Simulation summary

orthorhombic Nb3Hf2CN4 in Immm, orthorhombic | PET-OMAD-S (machine-learned potential) | frequency of the lowest Γ-point optical mode (negative values denote imaginary frequencies) -41.31 cm^-1
orthorhombic SnIr2Mn2Si in Pmn2_1, orthorhombic | PET-OMat-S (machine-learned potential) | bulk modulus 107 GPa